Relaxed structures from a DFT study of an Al vacancy near the interface of SiO2 on the polar faces of Al0.25Ga0.75N

They can include metastable forms and reference structures, such as a clean host or a free molecule. Learned potentials proposed many of the starting structures, and made any amorphous part.

A periodic cell (Al19Ga59H6N75O73Si33, charge -1, net moment 2 μB), relaxed in r2SCAN:
265
Lattice="11.4786 0 0 -0.4415 11.4701 0 0.8757 -0.6175 24.9292" pbc="T T T"
N 8.519 7.172 0.499
N 2.336 8.835 0.452
N 4.657 11.062 0.586
N 9.441 4.152 0.671
N 6.27 4.894 0.738
N 3.328 5.715 0.724
N 0.195 6.443 0.705
N 5.447 7.936 0.692
N 1.07 3.394 0.837
N 10.793 9.564 0.841
N 1.922 0.418 0.865
N 10.413 1.131 0.915
N 7.262 1.903 0.857
N 4.168 2.69 0.939
N 7.819 10.331 0.853
Ga 10.329 7.712 1.232
Ga 4.127 9.303 1.235
Ga 3.785 0.846 1.325
Ga 11.19 4.697 1.339
Ga 8.065 5.396 1.252
Ga 1.956 7.033 1.28
Ga 7.247 8.517 1.318
Al 1.093 10.065 1.286
Ga 6.822 0.089 1.358
Ga 9.053 2.39 1.4
Ga 2.823 3.97 1.425
Al 5.054 6.176 1.383
Al 9.527 10.856 1.434
Al 0.632 1.659 1.452
Ga 5.944 3.169 1.49
N 8.084 5.447 3.228
N 10.324 7.726 3.202
N 4.153 9.235 3.23
N 1.153 9.987 3.202
N 6.812 0.096 3.303
N 3.777 0.859 3.293
N 0.672 1.655 3.311
N 9.024 2.41 3.338
N 11.218 4.695 3.279
N 5.054 6.229 3.279
N 2.021 7.027 3.26
N 7.2 8.487 3.264
N 9.499 10.803 3.3
N 5.954 3.214 3.395
N 2.853 4.004 3.35
Ga 1.992 0.337 3.874
Ga 10.374 1.131 3.932
Ga 4.17 2.668 3.947
Ga 9.443 4.215 3.928
Al 6.37 4.982 3.918
Al 3.31 5.755 3.912
Ga 0.213 6.487 3.878
Ga 8.568 7.218 3.88
Al 5.461 7.998 3.895
Al 2.438 8.772 3.911
Ga 10.83 9.505 3.864
Ga 7.714 10.286 3.9
Ga 7.257 1.887 3.959
Ga 1.08 3.443 3.952
Ga 4.617 11.018 3.951
N 1.984 0.355 5.809
N 6.395 4.98 5.797
N 3.284 5.77 5.796
N 0.246 6.457 5.843
N 8.594 7.238 5.821
N 5.457 8.047 5.813
N 2.475 8.758 5.841
N 10.827 9.515 5.805
N 7.686 10.325 5.841
N 10.377 1.122 5.861
N 7.252 1.858 5.885
N 4.17 2.677 5.876
N 1.051 3.456 5.877
N 9.507 4.223 5.869
N 4.652 11.013 5.92
Al 1.989 6.992 6.423
Ga 7.238 8.507 6.432
Ga 9.488 10.788 6.446
Al 6.838 0.105 6.455
Ga 3.739 0.873 6.463
Ga 0.674 1.637 6.48
Ga 9.039 2.41 6.454
Ga 5.958 3.206 6.495
Ga 2.836 3.987 6.474
Al 11.245 4.708 6.466
Ga 8.135 5.466 6.52
Ga 5.071 6.247 6.538
Ga 10.365 7.742 6.464
Ga 1.107 10.049 6.453
Al 4.208 9.261 6.6
N 6.861 0.14 8.336
N 1.988 6.976 8.313
N 7.488 8.544 8.331
N 3.684 0.971 8.398
N 0.71 1.593 8.418
N 9.051 2.398 8.37
N 5.943 3.206 8.443
N 2.845 3.949 8.403
N 11.252 4.678 8.352
N 5.104 6.064 8.426
N 10.368 7.759 8.408
N 1.075 10.135 8.403
N 9.502 10.789 8.38
N 8.11 5.43 8.473
N 4.148 9.368 8.527
Al 4.168 2.727 8.937
Ga 2.336 8.781 8.901
Ga 4.626 11.208 8.918
Ga 10.382 1.124 8.966
Ga 7.289 1.924 9.027
Ga 9.494 4.166 9.033
Ga 3.362 5.729 9.046
Ga 0.215 6.462 8.977
Ga 7.719 10.323 9.005
Al 2.008 0.382 9.074
Ga 1.095 3.396 9.061
Al 6.382 4.953 9.142
Ga 8.614 7.196 9.123
Ga 10.829 9.538 9.077
Al 4.322 9.18 10.569
N 4.152 2.706 10.77
N 10.374 1.124 10.868
N 9.519 4.093 10.945
N 0.287 6.495 10.904
N 2.512 8.707 10.864
N 7.786 10.274 10.92
N 4.666 11.03 10.886
N 2.063 0.374 11.021
N 7.333 1.898 10.975
N 1.057 3.292 11.012
N 3.288 5.718 11.034
N 8.657 7.209 11.047
N 6.39 4.894 11.113
N 10.93 9.559 11.053
Al 2.011 6.993 11.262
N 5.557 7.966 11.284
Ga 9.548 10.817 11.445
Ga 6.87 0.087 11.518
Ga 3.891 0.946 11.488
Ga 11.285 4.677 11.545
Al 0.616 1.51 11.609
Al 9.088 2.355 11.575
Ga 5.881 3.046 11.57
Ga 2.827 3.877 11.648
Ga 8.227 5.383 11.658
Ga 7.379 8.512 11.704
Ga 1.291 10.027 11.71
Ga 5.05 6.154 11.839
Ga 10.446 7.741 11.752
O 5.063 1.926 13.012
O 11.669 0.874 13.191
H 2.865 3.8 13.169
O 6.964 -0.077 13.287
O 9.316 2.081 13.267
O 11.397 5.126 13.295
H 10.568 7.848 13.271
O 8.692 5.224 13.389
O 1.775 9.72 13.441
O 7.581 8.893 13.475
O 4.973 6.008 13.67
Si 10.27 1.019 14.016
O 9.031 11.014 13.985
Si 7.457 10.376 14.094
Si 10.079 5.228 14.2
O 3.219 7.735 14.499
Si 5.157 2.26 14.617
O 6.338 3.402 14.724
Si 2.715 9.277 14.659
O 4.056 10.204 14.714
Si 4.065 6.414 14.94
O 3.695 2.754 15.117
O 10.122 4.004 15.247
O 2.93 5.275 15.249
O 10.067 6.547 15.18
O 5.543 1.009 15.55
O 10.637 1.462 15.529
O 6.658 10.328 15.527
O 1.118 3.265 15.704
Si 5.129 10.87 15.736
Si 2.654 3.78 15.809
O 7.684 5.615 15.851
Si 11.037 2.959 16.034
Si 7.05 4.101 16.012
O 1.94 9.386 16.075
O 4.937 6.652 16.341
Si 8.892 6.667 16.264
O 8.582 8.262 16.498
O 8.062 3.044 16.701
O 10.891 9.615 16.655
O 5.835 4.311 17.072
O 4.616 10.51 17.234
Si 0.895 9.325 17.277
Si 9.425 9.389 17.315
O 2.941 3.791 17.382
O 8.563 10.749 17.536
O 10.547 3.057 17.595
Si 5.497 5.794 17.633
O 9.384 6.169 17.731
Si 8.975 2.967 18.045
O 0.938 7.868 18.022
O 1.302 10.485 18.359
O 6.836 6.286 18.468
O 4.322 5.625 18.728
Si 8.352 0.013 18.85
O 8.728 1.575 18.81
Si 3.077 4.584 18.757
O 9.802 8.935 18.835
Si 4.78 10.964 18.775
Si 8.34 5.771 18.904
O 6.775 -0.164 18.967
O 4.386 0.867 19.046
O 8.479 4.156 19.05
O 1.76 5.484 19.04
Si 1.309 7.006 19.35
O 4.32 9.724 19.739
O 3.332 3.389 19.804
Si 1.58 -0.408 19.871
O 2.051 1.129 20.065
Si 3.539 1.812 20.07
O 2.546 7.755 20.071
Si 9.83 9.851 20.181
O 8.521 10.782 20.186
O 8.82 6.472 20.277
O 11.504 6.852 20.341
O 11.073 10.876 20.295
Si 3.202 9.079 20.726
O 2.043 10.198 20.894
Si 10.089 7.113 21.057
O 9.895 8.706 21.304
O 4.378 1.858 21.45
O 5.831 -0.277 22.065
O 3.662 8.654 22.235
Si 5.284 1.142 22.558
O 10.06 6.45 22.562
O 5.37 4.177 23.232
O 6.164 8.633 23.157
O 6.476 1.93 23.333
O 11.498 4.296 23.265
O 2.78 4.694 23.347
O 1.582 7.314 23.252
O 10.253 1.913 23.362
O 8.803 4.08 23.374
O 7.405 6.244 23.412
O 1.589 0.866 23.486
O 4.697 6.606 23.542
Ga 6.048 10.373 23.524
O 8.237 -0.565 23.564
O 8.734 8.325 23.605
Si 2.737 8.372 23.559
O 10.368 10.336 23.61
O 4.168 0.647 23.708
Ga 7.042 3.707 23.72
Ga 1.221 5.572 23.682
Si 8.956 6.74 23.703
O 2.044 9.855 23.692
Si 10.242 3.457 23.784
Si 6.164 7.238 23.848
Ga 11.322 0.581 23.867
Si 4.23 5.069 23.854
Si 2.761 -0.06 24.033
Si 8.895 9.857 24.011
H 1.977 2.769 24.741
H 11.62 9.037 24.749
H 8.103 1.25 24.761
H 5.126 2.103 24.854

A periodic cell (Al19Ga59H6N75O73Si33, charge +1, net moment 4 μB), relaxed in r2SCAN:
265
Lattice="11.4786 0 0 -0.4415 11.4701 0 0.8757 -0.6175 24.9292" pbc="T T T"
N 2.298 8.825 0.439
N 8.494 7.161 0.485
N 4.624 11.05 0.572
N 9.408 4.141 0.674
N 6.242 4.881 0.739
N 3.294 5.704 0.712
N 0.158 6.431 0.692
N 5.422 7.921 0.677
N 1.033 3.382 0.84
N 10.754 9.551 0.832
N 7.789 10.312 0.837
N 1.878 0.406 0.858
N 10.378 1.122 0.919
N 7.23 1.896 0.853
N 4.134 2.687 0.939
Ga 8.034 5.389 1.233
Ga 1.917 7.018 1.245
Ga 10.296 7.701 1.214
Ga 4.093 9.289 1.194
Ga 6.796 0.077 1.32
Ga 3.743 0.84 1.282
Ga 11.155 4.688 1.328
Ga 7.222 8.504 1.288
Al 1.05 10.058 1.262
Al 0.595 1.646 1.448
Ga 9.018 2.38 1.394
Ga 2.785 3.961 1.411
Al 5.02 6.161 1.359
Al 9.491 10.846 1.421
Ga 5.912 3.155 1.483
N 8.044 5.439 3.226
N 1.972 7.008 3.236
N 10.284 7.718 3.2
N 7.166 8.479 3.248
N 4.108 9.224 3.212
N 1.1 9.984 3.186
N 6.781 0.09 3.277
N 3.725 0.856 3.267
N 0.631 1.64 3.317
N 8.98 2.4 3.344
N 2.809 3.989 3.349
N 11.174 4.685 3.28
N 5.01 6.212 3.268
N 9.455 10.793 3.299
N 5.913 3.195 3.4
Al 5.427 7.984 3.827
Al 2.374 8.756 3.847
Ga 1.954 0.324 3.864
Ga 10.331 1.12 3.919
Ga 4.125 2.651 3.93
Ga 1.034 3.431 3.936
Ga 9.398 4.204 3.915
Al 6.331 4.964 3.889
Al 3.256 5.742 3.877
Ga 0.168 6.477 3.86
Ga 8.529 7.21 3.86
Ga 10.786 9.498 3.851
Ga 7.669 10.281 3.88
Ga 4.579 11.032 3.876
Ga 7.216 1.869 3.953
N 1.947 0.338 5.822
N 6.345 4.965 5.788
N 3.223 5.756 5.782
N 0.194 6.452 5.848
N 8.542 7.233 5.818
N 5.417 8.027 5.771
N 2.394 8.737 5.776
N 10.778 9.512 5.811
N 7.631 10.324 5.843
N 4.609 11.027 5.848
N 10.328 1.113 5.862
N 7.201 1.839 5.9
N 4.122 2.656 5.882
N 1 3.443 5.875
N 9.45 4.214 5.872
Al 4.127 9.275 6.347
Ga 8.991 2.398 6.448
Ga 2.784 3.961 6.442
Al 11.192 4.698 6.446
Ga 5.009 6.23 6.416
Al 1.933 6.988 6.404
Ga 10.313 7.74 6.449
Ga 7.197 8.511 6.397
Ga 1.06 10.031 6.448
Ga 9.437 10.783 6.436
Al 6.771 0.089 6.467
Ga 3.708 0.846 6.467
Ga 0.625 1.622 6.464
Ga 5.909 3.187 6.474
Ga 8.088 5.463 6.505
N 3.984 9.45 8.236
N 11.198 4.675 8.339
N 1.949 6.973 8.322
N 7.432 8.553 8.319
N 6.769 0.108 8.383
N 3.681 0.903 8.436
N 0.661 1.579 8.417
N 8.991 2.387 8.377
N 5.884 3.219 8.445
N 2.807 3.918 8.389
N 5.014 5.958 8.36
N 10.303 7.769 8.412
N 1.066 10.098 8.432
N 9.455 10.781 8.386
N 8.053 5.443 8.476
Al 4.126 2.691 8.943
Ga 10.327 1.112 8.979
Ga 7.231 1.907 9.03
Ga 1.034 3.391 9.038
Ga 9.44 4.163 9.02
Ga 0.142 6.462 8.952
Ga 2.358 8.752 8.966
Ga 7.678 10.327 9.027
Al 1.968 0.375 9.053
Ga 3.243 5.684 9.054
Ga 8.559 7.207 9.134
Ga 10.778 9.542 9.082
Ga 4.58 11.091 9.07
Al 6.377 4.914 9.171
N 4.096 2.742 10.782
N 10.306 1.121 10.887
N 9.444 4.113 10.934
N 0.18 6.501 10.879
N 2.4 8.703 10.903
N 7.69 10.28 10.943
N 2.001 0.401 11.009
N 7.264 1.915 10.987
N 1 3.319 10.986
N 3.228 5.741 11.036
N 4.538 11.024 11.049
N 6.322 4.943 11.127
N 8.538 7.248 11.07
N 10.829 9.585 11.089
Al 1.897 6.968 11.246
Ga 3.808 1.024 11.534
Ga 11.208 4.681 11.538
Ga 6.8 0.115 11.553
Al 0.557 1.552 11.572
Al 9.033 2.378 11.567
Ga 5.827 3.076 11.598
Ga 1.168 10.072 11.596
Ga 9.439 10.842 11.571
Ga 2.752 3.894 11.664
Ga 8.176 5.406 11.688
Ga 10.354 7.745 11.763
N 5.332 8.105 11.796
Ga 7.28 8.553 11.787
Al 3.896 9.413 11.835
Ga 4.963 6.149 11.926
O 5.059 1.967 13.037
O 11.728 0.98 13.194
H 2.804 3.821 13.184
O 2.618 9.805 13.173
O 6.949 -0.096 13.316
O 9.325 2.158 13.258
O 11.395 5.153 13.274
H 10.556 7.855 13.276
O 8.704 5.254 13.396
O 7.646 8.925 13.537
O 4.955 5.896 13.733
O 9.103 11.071 13.751
Si 10.312 1.113 13.979
Si 7.534 10.428 14.097
Si 10.093 5.243 14.214
O 3.276 7.691 14.562
Si 5.192 2.283 14.654
Si 2.997 9.272 14.725
O 6.396 3.394 14.764
O 4.41 10.015 14.907
Si 4.092 6.345 15.025
O 3.726 2.766 15.134
O 10.164 4.007 15.243
O 10.095 6.561 15.188
O 2.919 5.26 15.331
O 10.621 1.466 15.518
O 5.567 1.01 15.56
O 6.92 10.504 15.601
O 1.147 3.222 15.726
Si 2.672 3.748 15.87
O 7.741 5.603 15.884
O 1.907 9.52 15.877
Si 5.358 10.917 15.871
Si 11.058 2.957 16.052
Si 7.111 4.088 16.062
Si 8.938 6.673 16.3
O 4.99 6.624 16.38
O 8.631 8.271 16.535
O 10.924 9.646 16.655
O 8.118 3.027 16.754
O 5.89 4.295 17.112
Si 0.958 9.379 17.205
O 4.841 10.566 17.349
O 2.99 3.738 17.431
Si 9.476 9.393 17.367
O 10.6 3.065 17.609
O 8.626 10.751 17.639
Si 5.562 5.776 17.686
O 9.448 6.169 17.753
O 1.06 7.914 17.931
Si 9.04 2.971 18.101
O 1.419 10.523 18.274
O 6.9 6.284 18.495
Si 3.119 4.591 18.78
O 4.375 5.619 18.758
Si 5.349 -0.461 18.908
O 8.848 1.589 18.89
Si 8.408 5.782 18.938
O 9.883 8.911 18.864
Si 8.46 0.032 18.967
O 1.81 5.521 18.974
O 6.884 -0.091 19.146
O 4.474 0.894 19.123
O 8.547 4.169 19.09
Si 1.371 7.045 19.291
Si 1.669 -0.38 19.798
O 4.427 9.723 19.788
O 3.371 3.429 19.858
O 2.091 1.167 19.997
O 2.597 7.793 20.03
Si 3.573 1.847 20.1
Si 9.941 9.839 20.205
O 11.171 10.877 20.216
O 8.884 6.505 20.296
O 11.564 6.87 20.281
O 8.636 10.772 20.278
Si 3.258 9.095 20.725
O 2.128 10.248 20.841
Si 10.177 7.119 21.062
O 10.038 8.71 21.338
O 4.342 1.882 21.516
O 5.804 -0.267 22.062
O 3.65 8.655 22.246
Si 5.261 1.141 22.59
O 10.107 6.441 22.566
O 6.157 8.618 23.14
O 5.351 4.16 23.228
O 1.555 7.299 23.233
O 11.488 4.255 23.269
O 2.755 4.685 23.336
O 6.458 1.916 23.371
O 10.198 1.896 23.373
O 8.786 4.091 23.377
O 7.401 6.233 23.391
O 1.559 0.87 23.482
O 4.684 6.59 23.529
Si 2.697 8.367 23.544
Ga 6.026 10.355 23.501
O 8.21 -0.578 23.564
O 8.733 8.311 23.573
O 10.348 10.333 23.613
O 4.147 0.618 23.733
Ga 7.025 3.701 23.712
Ga 1.19 5.556 23.661
Si 8.958 6.724 23.673
O 1.995 9.846 23.678
Si 10.215 3.442 23.783
Si 4.207 5.057 23.835
Si 6.153 7.22 23.823
Ga 11.292 0.579 23.862
Si 2.722 -0.07 24.023
Si 8.874 9.841 23.99
H 1.936 2.754 24.743
H 11.574 9.027 24.74
H 8.072 1.256 24.756
H 5.105 2.119 24.854

A periodic cell (Al19Ga59H6N75O73Si33, net moment 3 μB), relaxed in r2SCAN:
265
Lattice="11.4786 0 0 -0.4415 11.4701 0 0.8757 -0.6175 24.9292" pbc="T T T"
N 8.52 7.165 0.5
N 2.337 8.829 0.454
N 4.657 11.056 0.587
N 9.441 4.147 0.674
N 6.27 4.888 0.742
N 3.327 5.71 0.727
N 0.194 6.438 0.705
N 5.447 7.93 0.694
N 1.069 3.389 0.837
N 10.794 9.557 0.843
N 1.923 0.413 0.867
N 10.414 1.126 0.917
N 7.263 1.897 0.859
N 4.168 2.684 0.941
N 7.819 10.325 0.858
Ga 8.066 5.391 1.244
Ga 10.329 7.707 1.225
Ga 4.127 9.298 1.226
Ga 3.785 0.839 1.317
Ga 11.191 4.693 1.334
Ga 1.954 7.03 1.271
Ga 7.248 8.511 1.311
Al 1.093 10.061 1.279
Ga 6.822 0.082 1.351
Al 0.632 1.653 1.447
Ga 9.055 2.385 1.395
Ga 2.822 3.963 1.417
Al 5.054 6.171 1.378
Al 9.529 10.852 1.429
Ga 5.944 3.162 1.484
N 8.086 5.445 3.229
N 10.324 7.724 3.203
N 4.153 9.231 3.233
N 1.153 9.983 3.203
N 6.812 0.092 3.304
N 3.777 0.852 3.294
N 0.673 1.65 3.311
N 9.024 2.407 3.34
N 2.851 3.997 3.349
N 11.218 4.692 3.28
N 5.053 6.226 3.283
N 2.018 7.025 3.26
N 7.201 8.484 3.266
N 9.501 10.8 3.3
N 5.954 3.207 3.395
Ga 1.992 0.333 3.868
Ga 10.376 1.128 3.923
Ga 4.169 2.661 3.935
Ga 1.077 3.438 3.943
Ga 9.444 4.211 3.92
Al 6.373 4.974 3.898
Al 3.301 5.749 3.891
Ga 0.211 6.485 3.869
Ga 8.571 7.216 3.872
Al 5.463 7.998 3.877
Al 2.438 8.77 3.904
Ga 10.832 9.502 3.857
Ga 7.716 10.285 3.889
Ga 4.618 11.014 3.944
Ga 7.259 1.881 3.951
N 1.984 0.351 5.811
N 6.395 4.974 5.789
N 3.275 5.763 5.787
N 0.244 6.459 5.843
N 8.595 7.239 5.822
N 5.46 8.042 5.816
N 2.477 8.755 5.846
N 10.83 9.515 5.805
N 7.689 10.327 5.838
N 10.377 1.122 5.859
N 7.253 1.856 5.885
N 4.17 2.671 5.874
N 1.047 3.453 5.876
N 9.504 4.224 5.87
N 4.654 11.005 5.926
Ga 9.043 2.409 6.448
Ga 5.061 6.238 6.438
Al 1.982 6.993 6.412
Ga 7.249 8.515 6.416
Ga 9.493 10.79 6.439
Al 6.841 0.104 6.45
Ga 3.739 0.865 6.456
Ga 0.673 1.633 6.475
Ga 5.958 3.196 6.473
Ga 2.83 3.974 6.453
Al 11.244 4.71 6.459
Ga 8.139 5.468 6.51
Ga 10.369 7.746 6.46
Ga 1.107 10.048 6.453
Al 4.206 9.257 6.591
N 6.866 0.147 8.338
N 11.255 4.687 8.349
N 1.986 6.976 8.31
N 7.496 8.561 8.326
N 3.695 0.956 8.398
N 0.714 1.593 8.419
N 9.052 2.405 8.369
N 5.933 3.227 8.432
N 2.849 3.944 8.392
N 5.063 5.963 8.369
N 10.369 7.773 8.412
N 1.087 10.13 8.411
N 9.512 10.795 8.377
N 8.108 5.443 8.473
N 4.172 9.329 8.549
Al 4.166 2.715 8.934
Ga 2.336 8.774 8.918
Ga 4.641 11.199 8.924
Ga 10.383 1.124 8.975
Ga 7.295 1.929 9.023
Ga 9.501 4.171 9.028
Ga 0.207 6.47 8.983
Ga 7.738 10.342 9.01
Al 2.013 0.382 9.078
Ga 1.086 3.395 9.057
Ga 3.287 5.709 9.06
Ga 8.627 7.207 9.125
Ga 10.831 9.554 9.097
Al 6.429 4.917 9.168
Al 4.295 9.213 10.627
N 4.151 2.719 10.765
N 10.369 1.129 10.876
N 9.518 4.108 10.938
N 0.285 6.509 10.909
N 2.5 8.718 10.882
N 7.785 10.286 10.921
N 4.66 11.047 10.893
N 2.064 0.387 11.023
N 7.328 1.916 10.97
N 1.057 3.308 11.005
N 3.287 5.736 11.03
N 8.651 7.222 11.048
N 6.389 4.91 11.113
N 10.92 9.579 11.074
Al 2.002 7.008 11.301
N 5.546 7.986 11.331
Ga 6.87 0.102 11.512
Ga 3.886 0.964 11.507
Ga 9.537 10.834 11.526
Al 0.616 1.526 11.601
Al 9.089 2.371 11.569
Ga 5.875 3.049 11.582
Ga 2.823 3.881 11.649
Ga 11.282 4.687 11.551
Ga 8.237 5.397 11.667
Ga 7.394 8.533 11.712
Ga 1.276 10.049 11.731
Ga 10.446 7.757 11.764
Ga 5.041 6.144 11.867
O 5.051 1.932 13.009
O 11.688 0.915 13.191
H 2.88 3.834 13.168
O 6.96 -0.058 13.28
O 9.319 2.112 13.261
O 11.399 5.138 13.296
H 10.551 7.851 13.284
O 8.696 5.229 13.39
O 1.792 9.748 13.449
O 7.574 8.905 13.48
O 4.967 6.002 13.681
O 9.05 11.028 13.865
Si 10.281 1.051 13.999
Si 7.457 10.396 14.08
Si 10.082 5.231 14.21
O 3.204 7.729 14.471
Si 5.147 2.266 14.622
O 6.334 3.403 14.716
Si 2.724 9.278 14.668
O 4.086 10.178 14.719
Si 4.046 6.414 14.949
O 3.683 2.761 15.106
O 10.123 3.998 15.243
O 2.911 5.273 15.244
O 10.068 6.549 15.185
O 5.53 1.008 15.543
O 10.617 1.455 15.525
O 6.688 10.365 15.523
O 1.11 3.251 15.707
Si 5.142 10.873 15.743
Si 2.642 3.778 15.816
O 7.682 5.62 15.842
Si 11.027 2.952 16.041
Si 7.045 4.107 16.008
O 1.952 9.382 16.08
O 4.918 6.661 16.341
Si 8.89 6.669 16.27
O 8.586 8.265 16.501
O 8.053 3.049 16.698
O 10.899 9.609 16.654
O 5.822 4.321 17.056
O 4.634 10.508 17.236
Si 0.902 9.319 17.284
Si 9.435 9.387 17.324
O 2.937 3.793 17.383
O 8.575 10.749 17.542
O 10.535 3.052 17.596
Si 5.489 5.799 17.634
O 9.379 6.165 17.733
Si 8.961 2.967 18.048
O 0.944 7.858 18.019
O 1.307 10.478 18.365
O 6.83 6.289 18.46
O 4.317 5.627 18.728
O 8.716 1.575 18.81
Si 3.075 4.581 18.763
O 9.813 8.933 18.841
Si 4.788 10.955 18.783
Si 8.359 0.009 18.856
Si 8.332 5.772 18.907
O 6.784 -0.18 18.975
O 1.757 5.477 19.048
O 4.395 0.858 19.052
O 8.465 4.156 19.05
Si 1.307 7 19.353
O 4.325 9.71 19.737
O 3.343 3.384 19.801
Si 1.587 -0.411 19.876
O 2.056 1.128 20.063
Si 3.544 1.807 20.071
O 2.54 7.752 20.079
Si 9.839 9.849 20.189
O 8.533 10.785 20.192
O 8.812 6.473 20.279
O 11.498 6.848 20.338
O 11.084 10.87 20.307
Si 3.205 9.074 20.727
O 2.057 10.203 20.9
Si 10.085 7.11 21.057
O 9.892 8.702 21.311
O 4.377 1.856 21.456
O 5.835 -0.278 22.06
O 3.664 8.651 22.238
Si 5.284 1.138 22.558
O 10.06 6.442 22.561
O 5.37 4.169 23.236
O 6.164 8.627 23.159
O 6.476 1.923 23.341
O 11.5 4.287 23.268
O 1.581 7.308 23.254
O 10.246 1.905 23.369
O 8.804 4.08 23.383
O 2.779 4.686 23.352
O 7.404 6.235 23.414
O 1.59 0.863 23.491
O 4.696 6.6 23.546
Ga 6.051 10.368 23.515
O 8.239 -0.571 23.571
O 8.731 8.316 23.613
Si 2.736 8.367 23.556
O 10.372 10.326 23.621
O 4.172 0.635 23.711
Ga 7.043 3.7 23.715
Ga 1.219 5.567 23.675
Si 8.956 6.73 23.7
O 2.04 9.848 23.7
Si 10.242 3.45 23.784
Si 6.164 7.231 23.846
Ga 11.322 0.574 23.863
Si 4.229 5.063 23.853
Si 2.762 -0.066 24.032
Si 8.896 9.848 24.012
H 1.974 2.765 24.741
H 8.105 1.244 24.762
H 11.62 9.033 24.751
H 5.129 2.097 24.854
